Computed values

| compound | space group | case | functional | remark | result | measured |
|---|---|---|---|---|---|---|
| HfSi2C3 (100) | Imm2, no. 44 | 6.4-Å-thick slab | HSE | - | computed minimum direct band gap 1.690 eV | - |
| MgCo4Sn6 (001) | I-42m, no. 121 | 9.3-Å-thick slab | DFT-LDA | doubtful: it includes the strain energy of another functional's geometry | specific surface energy 1.44 J/m^2 | - |
| Mg4GaSn3 | P4/mmm, no. 123 | neutral Sn self-interstitial (Sn_i), 32-atom host supercell, chemical potentials taken from the elemental phases | r²SCAN | - | formation energy 0.84 eV | - |
| α-copper indium diselenide | - | Fe on the Cu site (FeCu), 25% Fe doping | r2SCAN+rVV10 | - | net magnetic moment of the simulation cell (spin only) 3.042 μB; largest on-site spin moment 2.901 μB | - |
| Pd6Ge2S (10-10) | P-62m, no. 189 | 6.0-Å-thick slab | HSE | - | computed band gap 0.00 eV | - |
| Ir2B3 (10-10) | P63/mmc, no. 194 | 5.4-Å-thick slab | HSE12 | doubtful | electron work function 5.34 eV | - |
| Pd3As2 (010) | Ibam, no. 72 | 5.1-Å-thick slab | GGA-PBEsol | - | electron work function 4.38 eV | - |
| Ba2RhNi2 (11-20) | R-3m, no. 166 | 8.5-Å-thick slab | HISS | - | electronic DOS in a window of about ±0.2 eV centered on the Fermi energy 0.583 states/eV per atom | - |
| PdAl2 | Fm-3m, no. 225 | Sc on the Al site (ScAl), sublattice concentration 1/16 | r²SCAN | - | unit-cell edge length a 5.940 Å; mean dopant-site bond length (CN = 4) 2.631 Å; volume change per atom 1.926 % | - |
| monoclinic Pt3Si (010) | - | 11.7-Å-thick slab | r²SCAN | - | electronic DOS in a window of about ±0.2 eV centered on the Fermi energy 0.459 states/eV per atom | - |
| chalcopyrite CdSnP2 | I-42d | - | HSE | - | computed largest energy gap near the Fermi level 1.167 eV; computed HOMO-LUMO gap 1.167 eV | band gap 1.17 eV (chalcopyrite, direct, lowest interband transition A) |
| Ca5Zn2Al | Fmmm, no. 69 | - | DFT-LDA | - | electronic DOS in a window of about ±0.4 eV centered on the Fermi energy 0.898 states/eV per atom | - |
| ordered Ge0.5Si0.5O2 (010) | Cmmm, no. 65 | 9.2-Å-thick slab | HSE | - | E_vac − E_VBM 8.71 eV | - |
| Sr2P | R-3m | (10-11) surface, 11.2 Å film | r2SCAN+SOC | - | specific surface energy 0.50 J/m^2 | - |
| Ta3W4N7 | P-6m2, no. 187 | - | DFT-LDA | - | electronic DOS in a window of about ±0.4 eV centered on the Fermi energy 0.414 states/eV per atom | - |
| Pd5InGe | P4/mmm, no. 123 | Au on the Pd site (AuPd) (12-fold site), sublattice concentration 1/20 | HSE | - | electronic DOS in a window of about ±0.4 eV centered on the Fermi energy 0.203 states/eV per atom | - |
| TiAu2 (101) | I4/mmm, no. 139 | 15.8-Å-thick slab | HISS | - | net spin moment 0.43 μB/atom | - |
| NbW (010) | Cmmm, no. 65 | 4.5-Å-thick slab | LDA+SOC | - | electron work function 4.79 eV | - |
| ordered In0.2Ga0.8Sb (100) | Imm2, no. 44 | 8.8-Å-thick slab | HSE | - | computed band gap 1.14 eV | - |
| Pt3TeS5 | Cm, no. 8 | 2D sheet, 2 layers thick | r2SCAN+D3(BJ) | doubtful | E_vac − E_VBM 4.90 eV | - |
| ScCl | R-3m | sheet, 3 layers | HSE06+D3(BJ) | - | electronic DOS in a window of about ±0.2 eV centered on the Fermi energy 1.055 states/eV per atom | - |
| SrCaCr2O8 | I-4m2 | (100) surface, 11.1 Å film | r2SCAN+rVV10 | - | specific surface energy 0.45 J/m^2 | - |
| In4Se3S | Pm | - | DFT-LDA | - | electron effective mass 0.08 m₀ | - |
| Y3PdNiCuAl3 | P3, no. 143 | neutral Ni antisite on the Al site (NiAl), 27-atom host supercell, chemical potentials taken from the elemental phases | r2SCAN+rVV10 | - | formation energy 1.19 eV | - |